Simulation summary

We ran r²SCAN on intermetallic RbThAu4 (P6/mmm, hexagonal) and found that its volume is 28 Å³ per atom. We ran r²SCAN on BaGaSbO (Pmn21, orthorhombic) and found that its volume is 26 Å³ per atom.